Relaxed structures from a DFT study of the reaction Ga(CH3)3(g) → Ga(CH3)2* + CH3* (dissociative adsorption; Ga(CH3)2 goes to the N atom and CH3 to the Sc atom) at two bonded surface atoms (bare Sc and bare N) on clean GaN(10-10)

They can include metastable forms and reference structures, such as a clean host or a free molecule. Learned potentials proposed many of the starting structures, and made any amorphous part.

A slab (C3Ga48H25N48Sc), relaxed in r2SCAN+rVV10 with the first 48 atoms held:
125
Lattice="12.7076 0 0 0 10.3482 0 0 0 25" pbc="T T F"
H 0 4.658 6
H 3.177 4.658 6
H 6.354 4.658 6
H 9.531 4.658 6
H 0 9.832 6
H 3.177 9.832 6
H 6.354 9.832 6
H 9.531 9.832 6
H 0 2.281 6.529
H 3.177 2.281 6.529
H 6.354 2.281 6.529
H 9.531 2.281 6.529
H 0 7.455 6.529
H 3.177 7.455 6.529
H 6.354 7.455 6.529
H 9.531 7.455 6.529
Ga 0 0 7.483
Ga 3.177 0 7.483
Ga 6.354 0 7.483
Ga 9.531 0 7.483
N 0 1.949 7.483
N 3.177 1.949 7.483
N 6.354 1.949 7.483
N 9.531 1.949 7.483
Ga 0 5.174 7.483
Ga 3.177 5.174 7.483
Ga 6.354 5.174 7.483
Ga 9.531 5.174 7.483
N 0 7.123 7.483
N 3.177 7.123 7.483
N 6.354 7.123 7.483
N 9.531 7.123 7.483
Ga 1.589 2.587 8.4
Ga 4.765 2.587 8.4
Ga 7.942 2.587 8.4
Ga 11.119 2.587 8.4
N 1.589 4.536 8.4
N 4.765 4.536 8.4
N 7.942 4.536 8.4
N 11.119 4.536 8.4
Ga 1.589 7.761 8.4
Ga 4.765 7.761 8.4
Ga 7.942 7.761 8.4
Ga 11.119 7.761 8.4
N 1.589 9.71 8.4
N 4.765 9.71 8.4
N 7.942 9.71 8.4
N 11.119 9.71 8.4
N 1.599 1.931 10.222
N 4.766 1.925 10.223
N 7.932 1.931 10.222
N 11.119 1.92 10.214
Ga 1.59 5.128 10.246
Ga 4.765 5.136 10.236
Ga 7.94 5.128 10.246
Ga 11.119 5.134 10.242
N 1.591 7.094 10.223
N 4.765 7.099 10.22
N 7.94 7.094 10.223
N 11.119 7.099 10.223
Ga 1.588 10.315 10.242
Ga 4.765 10.313 10.241
Ga 7.943 10.315 10.242
Ga 11.119 10.305 10.246
Ga 0.001 2.581 11.097
Ga 3.197 2.582 11.147
Ga 6.334 2.582 11.147
Ga 9.53 2.582 11.096
Ga 0.003 7.761 11.108
Ga 3.178 7.758 11.11
Ga 6.352 7.759 11.11
Ga 9.528 7.761 11.108
N 3.189 4.524 11.165
N 6.342 4.525 11.165
N 9.533 4.519 11.157
N 12.706 4.519 11.157
N 0.002 9.695 11.162
N 3.178 9.693 11.156
N 6.353 9.693 11.156
N 9.529 9.695 11.163
N 3.153 1.913 13.002
N 6.377 1.913 13.002
N 9.551 1.894 12.985
N 12.687 1.894 12.985
N 0.003 7.077 12.998
N 3.194 7.086 13.006
N 6.337 7.086 13.007
N 9.528 7.077 12.999
Ga 3.183 5.123 13.055
Ga 6.348 5.123 13.055
Ga 9.535 5.133 13.076
Ga 12.703 5.133 13.075
Ga 3.149 10.317 13.055
Ga 6.381 10.318 13.055
Ga 9.534 10.297 13.088
Ga 12.704 10.296 13.088
Ga 1.563 2.716 13.597
Ga 7.967 2.716 13.597
Ga 11.119 2.728 13.63
Ga 11.119 7.891 13.64
Ga 1.594 7.886 13.651
Ga 4.765 7.948 13.655
Ga 7.937 7.887 13.651
N 1.59 4.506 13.853
N 4.766 4.492 13.916
N 7.941 4.506 13.854
N 11.119 4.518 13.891
N 1.587 9.681 13.895
N 7.944 9.681 13.895
N 11.119 9.68 13.897
N 4.765 9.759 13.897
Sc 4.764 2.48 14.189
Ga 4.764 4.825 15.911
H 2.199 5.306 16.119
H 7.333 5.281 16.136
H 3.155 6.797 16.201
H 6.391 6.781 16.208
H 3.863 2.129 16.396
H 5.643 2.121 16.399
C 4.755 2.771 16.521
C 3.115 5.744 16.513
C 6.418 5.728 16.521
H 4.755 2.994 17.589
H 6.452 5.74 17.614
H 3.074 5.754 17.605

A slab (C3Ga48H25N48Sc), relaxed in r2SCAN+rVV10 with the first 48 atoms held:
125
Lattice="12.7076 0 0 0 10.3482 0 0 0 25" pbc="T T F"
H 0 4.658 6
H 3.177 4.658 6
H 6.354 4.658 6
H 9.531 4.658 6
H 0 9.832 6
H 3.177 9.832 6
H 6.354 9.832 6
H 9.531 9.832 6
H 0 2.281 6.529
H 3.177 2.281 6.529
H 6.354 2.281 6.529
H 9.531 2.281 6.529
H 0 7.455 6.529
H 3.177 7.455 6.529
H 6.354 7.455 6.529
H 9.531 7.455 6.529
Ga 0 0 7.483
Ga 3.177 0 7.483
Ga 6.354 0 7.483
Ga 9.531 0 7.483
N 0 1.949 7.483
N 3.177 1.949 7.483
N 6.354 1.949 7.483
N 9.531 1.949 7.483
Ga 0 5.174 7.483
Ga 3.177 5.174 7.483
Ga 6.354 5.174 7.483
Ga 9.531 5.174 7.483
N 0 7.123 7.483
N 3.177 7.123 7.483
N 6.354 7.123 7.483
N 9.531 7.123 7.483
Ga 1.589 2.587 8.4
Ga 4.765 2.587 8.4
Ga 7.942 2.587 8.4
Ga 11.119 2.587 8.4
N 1.589 4.536 8.4
N 4.765 4.536 8.4
N 7.942 4.536 8.4
N 11.119 4.536 8.4
Ga 1.589 7.761 8.4
Ga 4.765 7.761 8.4
Ga 7.942 7.761 8.4
Ga 11.119 7.761 8.4
N 1.589 9.71 8.4
N 4.765 9.71 8.4
N 7.942 9.71 8.4
N 11.119 9.71 8.4
N 1.599 1.931 10.222
N 4.765 1.925 10.223
N 7.931 1.931 10.222
N 11.119 1.92 10.214
Ga 1.591 5.128 10.247
Ga 4.765 5.136 10.237
Ga 7.94 5.128 10.246
Ga 11.119 5.134 10.242
N 1.591 7.094 10.222
N 4.765 7.099 10.22
N 7.94 7.094 10.223
N 11.119 7.099 10.222
Ga 1.588 10.315 10.242
Ga 4.765 10.313 10.241
Ga 7.943 10.316 10.242
Ga 11.119 10.305 10.246
Ga 0 2.582 11.097
Ga 3.196 2.583 11.146
Ga 6.334 2.583 11.148
Ga 9.53 2.582 11.097
Ga 0.003 7.761 11.108
Ga 3.178 7.758 11.109
Ga 6.352 7.758 11.109
Ga 9.528 7.761 11.108
N 3.189 4.525 11.166
N 6.342 4.525 11.166
N 9.533 4.519 11.157
N 12.706 4.519 11.157
N 0.002 9.695 11.162
N 3.177 9.693 11.155
N 6.353 9.693 11.156
N 9.529 9.696 11.162
N 3.15 1.913 12.999
N 6.378 1.913 13.002
N 9.551 1.894 12.985
N 12.686 1.894 12.985
N 0.003 7.077 12.998
N 3.194 7.086 13.006
N 6.336 7.087 13.007
N 9.528 7.077 12.997
Ga 3.185 5.123 13.058
Ga 6.348 5.123 13.057
Ga 9.535 5.133 13.076
Ga 12.704 5.133 13.076
Ga 3.148 10.318 13.054
Ga 6.382 10.318 13.054
Ga 9.534 10.298 13.088
Ga 12.704 10.297 13.088
Ga 1.562 2.717 13.597
Ga 7.967 2.717 13.597
Ga 11.119 2.728 13.63
Ga 7.938 7.887 13.649
Ga 11.119 7.891 13.64
Ga 1.594 7.887 13.651
Ga 4.765 7.95 13.654
N 1.59 4.506 13.856
N 4.767 4.489 13.918
N 7.941 4.507 13.855
N 11.119 4.519 13.891
N 1.586 9.681 13.895
N 7.944 9.68 13.895
N 11.119 9.68 13.897
N 4.765 9.761 13.896
Sc 4.762 2.476 14.186
Ga 4.766 4.812 15.915
H 2.214 5.352 16.109
H 7.346 5.128 16.248
H 6.504 6.677 16.171
H 3.202 6.823 16.202
H 3.785 2.142 16.372
H 5.564 2.074 16.402
C 4.697 2.754 16.514
C 3.137 5.77 16.508
C 6.441 5.65 16.554
H 4.691 2.973 17.583
H 6.416 5.733 17.644
H 3.089 5.777 17.6
